Crystal	Space group	Theory	Remark	Result
Cd2TeSe	R3m	HSE06+SOC	-	carrier concentration n = p in the undoped material at 600 K 4.9e+15 cm⁻³; carrier concentration n = p in the undoped material at 900 K 1.3e+17 cm⁻³
CaSc2Se4	No. 10	HSE06+SOC	-	carrier concentration n = p in the undoped material at 900 K 8.9e+15 cm⁻³
CaAg6F8	No. 148	r²SCAN+SOC	The undoped crystal's own electrons and holes change the coefficient by 10 μV/K or more up to 10¹⁸ per cm³ at 600 K and up to 10¹⁹ at 900 K, and the second set's often at heavier doping and lower temperature too. Those values, of which some even have their sign reversed, hang on the gap, and on giving electrons and holes the same relaxation time. r2SCAN usually makes a gap too narrow. HSE06 gives these bands a gap of 2.36 eV; The holes are so heavy that they may hop rather than move in bands, which the calculation assumes	carrier concentration n = p in the undoped material at 600 K 1.3e+16 cm⁻³; carrier concentration n = p in the undoped material at 900 K 7.1e+17 cm⁻³
Te2Se	No. 186	r²SCAN+SOC	The undoped crystal's own electrons and holes change the coefficient by 10 μV/K or more up to 10¹⁹ per cm³ at 600 K and up to 10²⁰ at 900 K, and the second set's often at heavier doping and lower temperature too. Those values, of which some even have their sign reversed, hang on the gap, and on giving electrons and holes the same relaxation time. r2SCAN usually makes a gap too narrow. HSE06 gives these bands a gap of 0.41 eV	carrier concentration n = p in the undoped material at room temperature 3.3e+16 cm⁻³; carrier concentration n = p in the undoped material at 600 K 2.6e+18 cm⁻³; carrier concentration n = p in the undoped material at 900 K 1.7e+19 cm⁻³
rhodium phosphate	No. 74	r²SCAN+SOC	The undoped crystal's own electrons and holes change the coefficient by 10 μV/K or more up to 10¹⁸ per cm³ at 900 K, and the second set's often at heavier doping and lower temperature too. Those values hang on the gap, and on giving electrons and holes the same relaxation time. r2SCAN usually makes a gap too narrow. HSE06 gives these bands a gap of 3.14 eV	carrier concentration n = p in the undoped material at 900 K 7.7e+16 cm⁻³
PtSi3As2	No. 1	r²SCAN+SOC	The undoped crystal's own electrons and holes change the coefficient by 10 μV/K or more up to 10¹⁸ per cm³ at 600 K and up to 10¹⁹ at 900 K, and the second set's often at heavier doping and lower temperature too. Those values, of which some even have their sign reversed, hang on the gap, and on giving electrons and holes the same relaxation time. r2SCAN usually makes a gap too narrow. HSE06 gives these bands a gap of 0.76 eV	carrier concentration n = p in the undoped material at room temperature 5.2e+14 cm⁻³; carrier concentration n = p in the undoped material at 600 K 3e+17 cm⁻³; carrier concentration n = p in the undoped material at 900 K 3.8e+18 cm⁻³
beta-zinc diphosphide	No. 14	HSE06+SOC	-	carrier concentration n = p in the undoped material at 900 K 1.3e+16 cm⁻³
ScSb3Te6	R-3m	HSE06+SOC	-	carrier concentration n = p in the undoped material at 600 K 2.4e+16 cm⁻³; carrier concentration n = p in the undoped material at 900 K 9.5e+17 cm⁻³
antimony sulfobromide	No. 62	r²SCAN+SOC	-	carrier concentration n = p in the undoped material at 900 K 2.3e+15 cm⁻³
wurtz-stannite Ag2CdSnS4	-	r²SCAN+SOC	The undoped crystal's own electrons and holes change the coefficient by 10 μV/K or more up to 10¹⁹ per cm³ at 900 K, and the second set's often at heavier doping and lower temperature too. Those values hang on the gap, and on giving electrons and holes the same relaxation time. r2SCAN usually makes a gap too narrow. HSE06 gives these bands a gap of 1.41 eV	carrier concentration n = p in the undoped material at 600 K 1.6e+16 cm⁻³; carrier concentration n = p in the undoped material at 900 K 3.9e+17 cm⁻³
rhombohedral BiI3	R-3	HSE06+SOC	-	carrier concentration n = p in the undoped material at 900 K 5e+15 cm⁻³
TaPtTe5	Cmcm	r²SCAN+SOC	The undoped crystal's own electrons and holes change the coefficient by 10 μV/K or more up to 10²¹ per cm³ at 300 K, up to 10²¹ at 600 K and up to 10²¹ at 900 K, and the second set's often at heavier doping and lower temperature too. Those values, of which some even have their sign reversed, hang on the overlap, and on giving electrons and holes the same relaxation time. r2SCAN can close a real gap	carrier concentration n = p in the undoped material at room temperature 2.4e+21 cm⁻³; carrier concentration n = p in the undoped material at 600 K 2.4e+21 cm⁻³; carrier concentration n = p in the undoped material at 900 K 2.5e+21 cm⁻³